Formula; Case; Functional; Result
gaseous MgBr(NH2)⁻; doublet, anion of: amidobromomagnesium; ωB97X-D3(BJ); "stockholder (Hirshfeld) charge on Mg -0.01 e; stockholder (Hirshfeld) charge on Br -0.52 e; amido ligand charge (Hirshfeld) -0.46 e; Hirshfeld Nα − Nβ for the Mg atom 0.88; Hirshfeld Nα − Nβ for the Br atom 0.06; Hirshfeld spin population of the amido group 0.06"
gaseous Mg(NH2)(OiPr)⁻; doublet, anion of: amido(isopropoxo)magnesium; ωB97X-D3(BJ); "stockholder (Hirshfeld) charge on Mg 0.04 e; amido ligand charge (Hirshfeld) -0.47 e; Hirshfeld charge on the isopropoxide ligand -0.58 e; Hirshfeld Nα − Nβ for the Mg atom 0.85; Hirshfeld spin population of the amido group 0.06; Hirshfeld spin population summed over the atoms of the isopropoxido ligand 0.09"
gaseous MgO; name: magnesium monoxide; ωB97X-D3(BJ); "stockholder (Hirshfeld) charge on Mg 0.43 e; stockholder (Hirshfeld) charge on O -0.43 e"
gaseous Mg(NH2)(NEt2); name: amido(diethylamido)magnesium; ωB97X-D3(BJ); "stockholder (Hirshfeld) charge on Mg 0.63 e; amido ligand charge (Hirshfeld) -0.36 e; Hirshfeld charge on the NEt2 ligand -0.28 e"